In2Te in No. 166, under 4 GPa pressure by DFT-PBEsol => N(E) within ~0.2 eV of E_F 0.338 states/eV per atom
FeB2 in No. 194 by HSEsol => N(E) within ~0.2 eV of E_F 0.168 states/eV per atom
CaPtLi2 in No. 123, lattice fixed to that of CaPtAu2 by DFT (r2SCAN) => N(E) within ~0.2 eV of E_F 0.326 states/eV per atom, ħω_p (directional average) 4.770 eV, in-plane Drude plasma frequency 4.012 eV, Drude plasma energy ħω_p along the c axis 6.005 eV, ρ_0λ averaged over transport directions 15.44 10⁻¹⁶ Ω m², ρ_0λ within the basal plane 22.47 10⁻¹⁶ Ω m²
AgCuZnGeTe4 in I-4, -1.5% biaxial strain in the (001) plane by DFT (LDA) => N(E) within ~0.2 eV of E_F 0.120 states/eV per atom
Ge2SSeTe2 in No. 44 by N12 => N(E) within ~0.2 eV of E_F 0.583 states/eV per atom
GaP in Fm-3m, on the lattice of InP by hybrid DFT (HSE06) => N(E) within ~0.2 eV of E_F 0.539 states/eV per atom, mean Fermi velocity ⟨v_F⟩ 9.154 10⁵ m/s
W2Al3 in P4/m by MS-B86bl => N(E) within ~0.2 eV of E_F 0.603 states/eV per atom
Mg2Y3Hf in No. 123 by DFT (r2SCAN) => N(E) within ~0.2 eV of E_F 0.801 states/eV per atom